DFT (r2SCAN) run on Pt₃Ni (R-3m) finished: volume = 14.4 A^3/atom
DFT (r2SCAN) run on cubic Laves phase Zn₂Hf finished: ⟨q_Bader⟩(Hf) = 1.07 e, ⟨q_Bader⟩(Zn) = -0.53 e